Computed values

orthorhombic Pd3S in Cmcm / PBEsol+DMFT at 600 K with a fixed double counting, paramagnetic / theoretical paramagnetic-phase band gap from dynamical mean-field theory: 0.0 eV / DMFT mass renormalization: 1.09 / γ per formula unit (DMFT): 2.0 mJ/(mol K²) / maximum DMFT instantaneous local moment √⟨m_z²⟩: 0.77 μ_B / largest long-lived local moment along one axis in paramagnetic DMFT: 0.00 μ_B